Calculated properties

formula; symmetry; theory; result
C15H17CuN5O; P2_1, no. 4; r²SCAN+rVV10; electron band mass 7.90 m₀
AlMgLa3SrO8; Amm2, no. 38; r²SCAN; "nearest-neighbour Al–O distance 1.85 angstrom; nearest-neighbour Mg–O distance 1.98 angstrom; nearest-neighbour La–O distance 2.34 angstrom; nearest-neighbour Sr–O distance 2.47 angstrom"
AcOHS; P3m1, no. 156; r²SCAN shifted to the HSE06 gap; "ordinary refractive index at 589 nm 2.30; refractive index along the c axis at 589 nm 2.23"
wurtz-stannite CdLi2GeO4; -; r²SCAN; "principal component of the electric field gradient at the lithium site 0.027 ×10²¹ V/m²; quadrupole asymmetry parameter for lithium 0.31; Li quadrupolar coupling constant C_Q (absolute value) 0.026 MHz; highest NQR transition frequency for Li 0.013 MHz; principal component of the electric field gradient at the cadmium site -7.20 ×10²¹ V/m²; quadrupole asymmetry parameter for cadmium 0.41"
GaZn4Pd3Sr2; P-4m2, no. 115; r²SCAN; "L* value 87; CIE a* -1; colour coordinate b* 9; CIELAB chroma C* 9"
LaMg2Au4Al; R-3m; r²SCAN; ρλ figure of merit along the worst transport axis 20.6 ×10⁻¹⁶ Ω m²
Ti12Bi15CaO48; P1, no. 1; r²SCAN; total spin moment M_spin with spin–orbit coupling (SOC) 1.00 μB per formula unit
PdLaF7; P2_1/c, no. 14; r²SCAN + spin-orbit coupling; "energy separation of the spin-split valence bands 0.00 meV; spin-splitting coefficient α_VB 0.00 eV Å; SOC-induced conduction-band spin splitting 0.00 meV; coefficient α of the linear-in-k spin splitting in the conduction band 0.00 eV Å"